Hf4Zr2MnZn5 (#8) by HSE06 -> density of states within about 0.4 eV of the Fermi level 0.355 states/eV per atom
Ti5Ga11 (#99), Mo_Ti center (site 1 of 5), doped with 10% molybdenum by r2SCAN -> density of states within about 0.4 eV of the Fermi level 0.400 states/eV per atom